Computed values

## Sc4S3 [Cmmm], +2.25% shear strain between [010] and [100]
r²SCAN results
mean nearest-neighbour distance: 2.552 Å
shortest Sc–neighbor distance in the first coordination shell: 2.551 Å
longest Sc–neighbour distance in the first coordination sphere: 2.575 Å

## tetragonal Ni3 Pt1 Y4 [P4/mmm], on the lattice of Y4Rh3Pt
GGA-PBEsol results
mean nearest-neighbour distance: 2.938 Å
average of the 8 shortest interatomic distances from the Ni site: 2.940 Å